r2SCAN+rVV10 predicts that Fe_{Rh} in RhPt3 (space group I4/mmm, No. 139) (substitution level 1/8) has a density of states within about 0.4 eV of the Fermi energy of 1.254 states/eV per atom, a spin polarisation in the vicinity of the Fermi level of 0.47 %, a total spin moment per cell of 16.78 μ_B and a maximum spin magnetic moment on a single atom of 3.537 μ_B.

r2SCAN gives the (10-10) surface of La2Cu3Ga6 (space group P-62m, No. 189) (19.7 Å thick film) (remark: doubtful: the cells may differ in a second way, such as a distortion that only some of them made, so their differences needn't come from the stated change) a specific surface energy of 1.2 J m⁻².